Simulation summary

cubic ZnCu2Zr (space group Fm-3m, #225); r²SCAN; formation energy from the elements: -0.25 eV atom⁻¹